r2SCAN+rVV10//rev-vdW-DF2 predicts that HCOOH on Ru(0001) with 0.6 p-cymene nm⁻² preadsorbed (1.59 nm² cell, cymene: p-cymene) (remark: the same calculation in rev-vdW-DF2 missed its lab check on clean surfaces; the clean surface's cell may differ in width) has a change in adsorption energy from the clean surface (positive if weaker) of 0.05 eV.
HSE06 hybrid DFT gives near-interfacial V_O defect with one S atom added, a-HfO$_2$ on a-InGa$_3$Zn$_2$O$_8$ (0.2 Å into the amorphous HfO2 from interface 1) (remark: one site in one model; a metastable level; the glass itself may hold the carrier; the passivant doesn't stay bonded at the defect; the defect moves or rebonds away from this site; includes a wider rearrangement of the stack; this method missed its lab check) a transition level above valence band of amorphous InGa3Zn2O8 (+5/+4) of 1.90 eV.
DD-PBE0 on HSE06 geometries gives the Zn–Ni complex (Zn$_{Si}$–Ni$_{i}$) in diamond cubic Si in Fd$\bar{3}$m, no. 227 (charge -1, spin 1/2, about Cs symmetry, nucleus: Ni with 5 Si at 2.30 to 2.34 Å and 1 Zn at 2.38 Å, part of the defect and with the most spin) (remark: not checked against measurements) a quadrupole coupling eQVzz/h of ⁶¹Ni of -5.19 MHz.
PBE0-D3(BJ)/SMD//B3LYP-D4 predicts that the aqueous cleavage of the Si-O bond of Si(OSiH3)2(O⁻)-OSiH3 (a cluster model of SiO2 in an alkali) by HF2⁻ (3 further explicit waters, etchant at 1 mol/L, associative path) (remark: this method missed its lab check; the change with temperature is unreliable; continuum solvation is poor at so high a charge) has a log10 of the Eyring rate per bond in s⁻¹ (80 °C, 1 mol/L of etchant) of 3.6.
ωB97M-V//ωB97X-D3(BJ) gives an intermediate of the gas-phase ligand exchange Pt(CH3)2(cod) + AlH(CH3)2 → PtH(CH3)(cod) + Al(CH3)3 (singlet, with both the old and the new bonds; cod: 1,5-cyclooctadiene) (remark: not checked against measurements) an enthalpy at 298 K relative to the separated reactants of -76.1 kJ/mol.
PBEsol on r2SCAN geometries predicts that Pt migration by the interstitial mechanism in Pd2Si in P-62m (remark: not checked against measurements; the whole cell distorts, so it may depend on the cell's size) has a migration barrier (in all three dimensions) of 1.77 eV, a solution energy at the highest saddle (against bulk Pt) of 2.23 eV and a migration barrier as a true interstitial, never resting on a host atom's site of 2.53 eV.
DD-r2SCAN gives the N–Y complex (N$_{O}$–Y$_{Ti}$) in anatase (TiO$_2$) (in its lowest form at each charge) (remark: the pair may not be bound; not checked against measurements) a lowest principal value of the elastic dipole (positive if it expands the crystal) (charge -2, Fermi level at the valence band top) of 21.0 eV, a middle principal value of the elastic dipole (positive if it expands the crystal) (charge -2, Fermi level at the valence band top) of 26.9 eV and a highest principal value of the elastic dipole (positive if it expands the crystal) (charge -2, Fermi level at the valence band top) of 29.9 eV.
harmonic transition-state theory on optB88-vdW//rev-vdW-DF2 gives the reaction TaH2Cp2* → TaH2(Cp)* + (Cp)* on N-terminated ε-TaN(10-11) (remark: the same calculation in rev-vdW-DF2 missed its lab check on barriers) a log10 of the backward rate constant in s⁻¹ (300 °C, per site at unit coverages) of -0.7.